## two-layer pseudowollastonite (calcium metasilicate), (11-1) surface, O-terminated, with SiO, O and Ca beneath, from the bulk band edges
r2SCAN meta-GGA results
electron affinity: 1.88 eV

## α-quartz silica (P3221), H_i-S_O pair
r2SCAN meta-GGA results
binding energy (positive if they attract) (S_O(0) + H_i(+1) → S_O–H_i(+1)): 0.40 eV
binding energy (positive if they attract) (S_O(0) + H_i(-1) → S_O–H_i(-1)): 0.57 eV

## Sb2AsSe2 (C2/m), (10-1) surface, ending in Sb over Se and As, from the bulk band edges
HSE06 hybrid DFT results
ionization potential: 4.18 eV

## TiV2C(001) surface (Cmcm), V-terminated, with V beneath and, on the other side, TiC-terminated, with V beneath
r2SCAN meta-GGA results
mean surface energy: 2.87 J/m²
mean tensile surface stress averaged over directions: 3.4 N/m

## KMnHP3O10(10-1) surface (C2/c), terminated by O (out of PO), with P (out of PO) and 2 O beneath
r2SCAN+U results
moment within spheres of topmost atoms (Mn): 3.33 μB

## Ir0.746Ag0.254 (Fm-3m), random-alloy phase
r2SCAN meta-GGA results
mean nearest neighbour distances (Ir–Ir): 2.73 Å
mean nearest neighbour distances (Ir–Ag): 2.81 Å
mean nearest neighbour distances (Ag–Ag): 2.75 Å

## HfRhGa (P-62m), tin dissolved at low concentration
r2SCAN meta-GGA results
remark: it replaces Ga; with a chemical potential of -0.73 eV for the replaced atom
heat of solution from its element: -0.60 eV

## paralstonite barium calcium carbonate, electron self-trapping
r2SCAN meta-GGA results
trapping energy: 1.24 eV
level below conduction band: 3.89 eV
distortion energy: 2.65 eV
hopping barrier: 1.18 eV